formula; space group; theory; remark; E_ads(H) from RPBE [eV]
Bi2 K6 O1 (100) surface; #12; RPBE; relaxed again to a c axis 7% longer than its try's; 0.52